C46H54Si2 in P-1, at 2 GPa; non-SCC DFTB+LJ (tight binding) (remark: doubtful); harmonic average of the effective mass of holes over crystal directions: 4.141 m_0
trigonal Zn3Hg4MgS8 in P3m1; revM06; calculated band-gap energy: 2.98 eV
cubic strontium tin oxide; hybrid DFT (HSE06); calculated band-gap energy: 3.17 eV [experiment: SrSnO3 (orthorhombic perovskite, Pnma): band gap 4.27 eV (indirect)]
tetragonal LiNa2SbS4 in I-4, ordered, space group I-4, 100% unlike pairs; DFT (PBEsol); volume per atom: 23.4 Å^3/atom
tetragonal Co5Pt2Fe7 in P4/mmm, pressure: 3 GPa; DFT (PBEsol); net magnetization: 2.00 μB/atom
Co2PdSiO4 in Fmm2, +3% biaxial strain in the (001) plane, other dimensions held; LDA+U; maximum local spin moment: 2.625 μ_B
L12 TaCo3 in Pm-3m; hybrid DFT (HSE06); density of states within about 0.2 eV of the Fermi energy: 0.339 states/eV per atom; average Fermi velocity: 5.149 10⁵ m/s
triclinic C26H18Se2 in P-1, pressure: 4 GPa; rVV10 (remark: doubtful); harmonic average of the effective mass of holes over crystal directions: 2.280 m_0
orthorhombic CuUKSe3 in Cmcm; DFT (PBEsol); volume per atom: 25.4 Å^3/atom
orthorhombic Pb3Mg2Se3S2 in Imm2, uniaxial strain ∥ [100]: +1.5%, transverse dimensions constant; OFR2; calculated band-gap energy: 0.95 eV
orthorhombic NbSn2AlO6 in Amm2; DFT (PBEsol); harmonic average of the effective mass of holes over crystal directions: 0.478 m_0
V3Sb in Pm-3n, on the lattice of Nb3Sb; LAK; density of states within about 0.2 eV of the Fermi energy: 0.621 states/eV per atom
cubic TaAlCa2O6 in Fm-3m, same cell size and shape as Sr2AlTaO6; mBJ; strong optical absorption onset E_onset at 10 μm⁻¹: 5.672 eV; reflectance (589 nm): 10.20 %; index of refraction n for 589 nm light: 1.938; Im(ñ) at 589 nm: 0.000; index of refraction n for 193 nm light: 2.284; Im(ñ) at 193 nm: 1.542
trigonal ZrHfSiO6 in P3m1; r²SCAN+rVV10 (remark: doubtful: it includes the strain energy of another functional's geometry); ΔE_f: -3.14 eV per atom
cubic manganese aluminum (MnAl) in Pm-3m, under biaxial strain of -0.5% in the (110) plane; DFT (r2SCAN); net magnetization: 1.59 μB/atom
monoclinic Sc4PAsBi2 in P2/m, biaxially strained by -3% in the (010) plane, cell otherwise fixed; OFR2; density of states within about 0.2 eV of the Fermi energy: 0.227 states/eV per atom; strain energy: 26.81 meV per atom; mean in-plane normal stress in the tension-positive convention: -6.700 GPa